Computed values

r2SCAN+rVV10 with HSE06 band edges run on film of Lu2O3(110) (Ia-3) on AlInP2(112) (P-4m2) [zincblende (110)] finished: valence band discontinuity ΔEv (positive if higher in Lu2O3) = -1.82 eV, conduction band discontinuity ΔEc (positive if higher in Lu2O3) = 1.71 eV
r2SCAN+rVV10 with HSE06 band edges run on film of SrCaSi(001) (Pnma) on BAs(110) (F-43m) finished: valence band discontinuity ΔEv (positive if higher in SrCaSi) = 0.188 eV, conduction band discontinuity ΔEc (positive if higher in SrCaSi) = -0.725 eV
r2SCAN+rVV10 with HSE06 band edges run on I4/mmm BaO2(001) on Fd-3m Si(110), fit 3 finished: valence band discontinuity ΔEv (positive if higher in BaO2) = -0.503 eV, conduction band discontinuity ΔEc (positive if higher in BaO2) = 2.24 eV
r2SCAN+rVV10 with HSE06 band edges run on Fm-3m MgO(100) on Fm-3m BaO(100) finished: valence band discontinuity ΔEv (positive if higher in MgO) = -1.10 eV, conduction band discontinuity ΔEc (positive if higher in MgO) = 2.37 eV
r2SCAN+rVV10 with HSE06 band edges run on film of CuAlS2(110) (I-42d) on In4Sn3O12(001) (P-1) finished: valence band discontinuity ΔEv (positive if higher in CuAlS2) = 2.31 eV, conduction band discontinuity ΔEc (positive if higher in CuAlS2) = 2.66 eV
r2SCAN+rVV10 with HSE06 band edges run on film of CdTe(110) (F-43m) on Sr2Si(100) (Pnma) finished: valence band discontinuity ΔEv (positive if higher in CdTe) = -1.04 eV, conduction band discontinuity ΔEc (positive if higher in CdTe) = -0.538 eV
r2SCAN+rVV10 with HSE06 band edges run on film of Ba2SnO4(001) (I4/mmm) on BaZrO3(100) (Pm-3m) finished: valence band discontinuity ΔEv (positive if higher in Ba2SnO4) = -0.0341 eV, conduction band discontinuity ΔEc (positive if higher in Ba2SnO4) = -0.292 eV
r2SCAN+rVV10 with HSE06 band edges run on film of La2O3(110) (Ia-3) on CsCl(110) (Pm-3m) finished: valence band discontinuity ΔEv (positive if higher in La2O3) = 1.08 eV, conduction band discontinuity ΔEc (positive if higher in La2O3) = -0.600 eV
r2SCAN+rVV10 with HSE06 band edges run on P-3m1 SrZn2P2(0001) on I4/mmm Ba2ZnN2(001), fit 3 finished: valence band discontinuity ΔEv (positive if higher in SrZn2P2) = 0.0579 eV, conduction band discontinuity ΔEc (positive if higher in SrZn2P2) = 0.320 eV
r2SCAN+rVV10 with HSE06 band edges run on film of MgSc2S4(100) (Fd-3m) on MgIn2S4(100) (Fd-3m) finished: valence band discontinuity ΔEv (positive if higher in MgSc2S4) = 0.0777 eV, conduction band discontinuity ΔEc (positive if higher in MgSc2S4) = -0.0410 eV
r2SCAN+rVV10 with HSE06 band edges run on film of Ca4Al6O13(100) (I-43m) on BaTiO3(100) (Amm2) finished: valence band discontinuity ΔEv (positive if higher in Ca4Al6O13) = -0.286 eV, conduction band discontinuity ΔEc (positive if higher in Ca4Al6O13) = 1.79 eV
r2SCAN+rVV10 with HSE06 band edges run on film of Nb2O5(111) (C2/c) on InTaO4(010) (P2/c) finished: valence band discontinuity ΔEv (positive if higher in Nb2O5) = 0.0456 eV, conduction band discontinuity ΔEc (positive if higher in Nb2O5) = -1.21 eV
r2SCAN+rVV10 with HSE06 band edges run on Pnma YF3(010) on F-43m GaP(110) finished: valence band discontinuity ΔEv (positive if higher in YF3) = -5.25 eV, conduction band discontinuity ΔEc (positive if higher in YF3) = 2.85 eV
r2SCAN+rVV10 with HSE06 band edges run on film of CaMg2As2(0001) (P-3m1) on BiCuS2(001) (Pnma) finished: valence band discontinuity ΔEv (positive if higher in CaMg2As2) = 1.17 eV, conduction band discontinuity ΔEc (positive if higher in CaMg2As2) = 1.81 eV
r2SCAN+rVV10 with HSE06 band edges run on film of PtO2(010) (Pnnm) on GdAlO3(001) (Pnma) (remark: 4f levels left out) finished: valence band discontinuity ΔEv (positive if higher in PtO2) = 1.70 eV, conduction band discontinuity ΔEc (positive if higher in PtO2) = -3.03 eV
r2SCAN+rVV10 with HSE06 band edges run on Fm-3m KBr(100) on Cmc21 Si2N2O(010) finished: valence band discontinuity ΔEv (positive if higher in KBr) = -0.347 eV, conduction band discontinuity ΔEc (positive if higher in KBr) = -1.48 eV
r2SCAN+rVV10 with HSE06 band edges run on film of BaTiSi3O9(0001) (P-6c2) on BaMg2Sb2(0001) (P-3m1) finished: valence band discontinuity ΔEv (positive if higher in BaTiSi3O9) = -3.99 eV, conduction band discontinuity ΔEc (positive if higher in BaTiSi3O9) = -0.0868 eV
r2SCAN+rVV10 with HSE06 band edges run on film of BeSe(100) (F-43m) on BiVO4(010) (C2/c) finished: valence band discontinuity ΔEv (positive if higher in BeSe) = 2.52 eV, conduction band discontinuity ΔEc (positive if higher in BeSe) = 2.72 eV
r2SCAN+rVV10 with HSE06 band edges run on film of PbI2(0001) (P6_3mc) [4H polytype] on RbLaSe2(0001) (R-3m) finished: valence band discontinuity ΔEv (positive if higher in PbI2) = -2.90 eV, conduction band discontinuity ΔEc (positive if higher in PbI2) = -3.57 eV
r2SCAN+rVV10 with HSE06 band edges run on film of Pb3O4(100) (Pbam) on AgBr(110) (Fm-3m), lattice match 2 finished: valence band discontinuity ΔEv (positive if higher in Pb3O4) = -0.491 eV, conduction band discontinuity ΔEc (positive if higher in Pb3O4) = -0.693 eV
r2SCAN+rVV10 with HSE06 band edges run on film of AlN(10-10) (P6_3mc) on BiVO4(110) (C2/c), lattice match 3 finished: valence band discontinuity ΔEv (positive if higher in AlN) = 0.330 eV, conduction band discontinuity ΔEc (positive if higher in AlN) = 2.84 eV
r2SCAN+rVV10 with HSE06 band edges run on film of Rb2HgO2(001) (I4/mmm) on CuI(110) (F-43m) finished: valence band discontinuity ΔEv (positive if higher in Rb2HgO2) = 1.17 eV, conduction band discontinuity ΔEc (positive if higher in Rb2HgO2) = 2.01 eV
r2SCAN+rVV10 with HSE06 band edges run on film of MgI2(0001) (P-3m1) on RuGa2(001) (Fddd) finished: valence band discontinuity ΔEv (positive if higher in MgI2) = -3.04 eV, conduction band discontinuity ΔEc (positive if higher in MgI2) = 0.506 eV
r2SCAN+rVV10 with HSE06 band edges run on film of ScCl3(0001) (R-3) on Ge2Sb2Te5(0001) (P-3m1) finished: valence band discontinuity ΔEv (positive if higher in ScCl3) = -4.24 eV, conduction band discontinuity ΔEc (positive if higher in ScCl3) = 0.581 eV